Simulation summary

compound & space group & system & method & remark & result \\
\hline
hafnium zirconate & Pc & defect pair of a Sr dopant on a Hf site and a C dopant on an O site, polar orthorhombic phase, Hf and Zr in alternate (001) planes, charge -1, at a 3-fold site of O, C1 symmetry, local vibrational mode: the highest of 2, mainly a stretch of O-C & r2SCAN meta-GGA & - & KE(defect C)/KE(mode) 0.58; fraction of the mode's kinetic energy on one O atom 1.47 Å from the defect C atom 0.40 \\
monoclinic ZrO2 & P21/c & Cl on O's site next to interstitial H, charge -1, at a 3-fold site of O, C1 symmetry, local vibrational mode: the highest of 3 & r2SCAN meta-GGA & - & KE(defect H)/KE(mode) 0.98 \\
wurtzite gallium mononitride & - & defect pair of a Sn dopant on a Ga site and a B dopant on a Ga site, charge +1, C1 symmetry, local vibrational mode: the 3rd highest of 7 & r2SCAN meta-GGA & may lie within the host's longitudinal optical band & KE(defect B)/KE(mode) 0.28; fraction of the mode's kinetic energy on one N atom 1.63 Å from the defect B atom 0.13; fraction of the mode's kinetic energy on one N atom 1.67 Å from the defect B atom 0.11; fraction of the mode's kinetic energy on one N atom 1.65 Å from the defect B atom 0.09; fraction of the mode's kinetic energy on one N atom 1.70 Å from the defect B atom 0.03; angle between the c axis and the displacement of the defect B atom 64 deg \\